Computed values

Cu2O (cuprous oxide) [Pn-3m], at 6 GPa | LDA | calculated E_g^dir 0.644 eV [lab value: Cu2O (Pn-3m) at ambient pressure: band gap = 2.1 eV (direct)]